{"formula": "H adsorbed on clean Ge(100)-p(2×2) with tilted dimers, 1.6 atoms/nm²", "case": "reaction 1/2 H2(g) → H(surface), periodic surface cell, 1.28 nm² in area", "xc": "rev-vdW-DF2//r2SCAN+rVV10", "remark": "r2SCAN+rVV10 missed its lab check on metals", "avg. reaction energy, zero to current coverage [eV]": -0.41}
{"formula": "perovskite SrTiO3 with 1 La for Sr and 1 Al for Ti in 4 formula units", "case": "lowest arrangement found, (111) film clamped to the lattice of SrRuO3, space group P1, pseudocubic axes a ≤ b ≤ c, single domain at 0 K and fixed strain", "xc": "LDA", "remark": "the same calculation in r2SCAN+rVV10 missed its lab check; functionals disagree on how polar it is; for one orientation of the dopants; the cell is polar, so this may be a frozen ferroelectric's response; r2SCAN+rVV10 missed a lab check of how strain shifts anatase's soft mode; omits the quantum motion that keeps real SrTiO3 non-polar", "induced out-of-plane polarisation at a field of 1 MV/cm, in the softer sense [μC/cm²]": 9.77, "out-of-plane energy storage density at 1 MV/cm (softer polarity) [J/cm³]": 4.63}